Simulation summary

HSE06 predicts that Ni2Sn2Al intermetallic in No. 164 has a mean density of states in a window of roughly ±0.4 eV centred on EF of 0.320 states/eV per atom.
PBEsol gives Pt5Sn intermetallic in No. 65 an E_f of -0.2 eV atom⁻¹.
HSE06 predicts that V2Ru3Ir3 intermetallic in No. 166 (2 + 2 superlattice) has an E_f of -0.4 eV atom⁻¹.
PBEsol gives gold indium bismuth antimonide (Au3InBiSb) in No. 67 (2 + 2 superlattice) a mean density of states in a window of roughly ±0.4 eV centred on EF of 0.450 states/eV per atom.